First-principles data

ScGe$_2$SbSeS$_4$ [Cm] by HSE12+SOC (remark: doubtful: the cell and its end members may not have kept one structure) → ScGe$_2$SbSe$_5$–ScGe$_2$SbS$_5$ mixing energy (Cm endmembers as reference) 5.564 meV atom⁻¹